Computed values

## scandium hafnium nitride (ScHf2N3) (space group P-3m1), O interstitial defect (O_i)
DFT (r2SCAN) results
binding energy (BE) of one additional O atom: 0.74 eV
volume change on inserting one O atom: 12.3 Å³
change in total magnetic moment of the cell on adding one O atom: 0.00 μB

## Mn3CoSi4 (space group R3), interstitial O
DFT (r2SCAN) results
binding energy (BE) of one additional O atom: 0.20 eV
volume change on inserting one O atom: 11.2 Å³
change in total magnetic moment of the cell on adding one O atom: -0.09 μB

## cubic perovskite SrTaO3 (space group Pm-3m), interstitial O
DFT (r2SCAN) results
binding energy (BE) of one additional O atom: 4.33 eV
volume change on inserting one O atom: -4.6 Å³
change in total magnetic moment of the cell on adding one O atom: 0.00 μB